First-principles data

According to MACE-MPA-0 (machine-learned potential), Li_Zr (8-fold site) in tetragonal Zr3GeO8 (space group I-42m) (1/6 substitution) has a ΔE_sub of 10.8 eV. At the HSE06+D3(BJ) level, I_Se in 2H-NbSe2 (1/16 substitution) shows a ΔE_sub of -0.6 eV. According to HSE06, Ge substituting for Si (next to 5 Si, 4 V and 1 W) in VW2MoSi8 (space group P4/mmm) (1 in 32) has a ΔE_sub of 0.6 eV. At the OFR2 level, Hf_V in CsCl-type RuV (1/16 substitution) (remark: doubtful: it includes the strain energy of another functional's geometry) shows a ΔE_sub of -0.6 eV. According to GGA-PBEsol, Se_S (site 1 of 2) in monoclinic CaBa2B2S6 (space group C2/m) (1/18 substitution) has a ΔE_sub of 0.5 eV. According to GGA-PBEsol, C_N in tetragonal NiCoCa2N2 (space group P4_2/mnm) (1/8 substitution) has a ΔE_sub of 2.1 eV. According to GGA-PBEsol, Au_Co in rhombohedral OsCoF6 (space group R-3) (1/4 substitution) (remark: doubtful: two programs disagree under PBEsol) has a ΔE_sub of 2.6 eV. At the rVV10 level, Te_Se in beta-InSe (1/16 substitution) shows a ΔE_sub of 0.5 eV. According to HSE06, Sn substituting for Al in Hf2WAl3 (space group R-3m) (1 in 12) has a ΔE_sub of 0.8 eV. At the r2SCAN+rVV10 level, La_Sr in orthorhombic Ag2SrS2 (space group Fddd) (1/6 substitution) shows a ΔE_sub of 0.4 eV. According to HSE06, P_S (4-fold site) in monoclinic VTiS3 (space group P2_1/m) (1/18 substitution) (remark: doubtful: it includes the strain energy of another functional's geometry) has a ΔE_sub of 1.2 eV. At the HSE06 level, Cl_Se in orthorhombic LiH2SeI (space group Pmma) (1/8 substitution) (remark: doubtful: it includes the strain energy of another functional's geometry) shows a ΔE_sub of 2.1 eV. At the GGA-PBEsol level, V substituting for Cu in GeCu2O4 (space group Fddd) (1 in 8) shows a ΔE_sub of -3.7 eV. According to LDA, Ge_Ga (site 2 of 6) in monoclinic AlGa6Sb7 (space group Cm) (1/18 substitution) (remark: doubtful: it includes the strain energy of another functional's geometry) has a ΔE_sub of 0.9 eV. According to LDA, Ir_Cu in tetragonal AlCuTe2 (space group I-42d) (1/8 substitution) (remark: doubtful: it includes the strain energy of another functional's geometry) has a ΔE_sub of 2.5 eV. At the OFR2 level, Hf_Sc (site 1 of 2) in orthorhombic Sc2YN3 (space group Pmmn) (1/8 substitution) (remark: doubtful: it includes the strain energy of another functional's geometry) shows a ΔE_sub of -0.6 eV.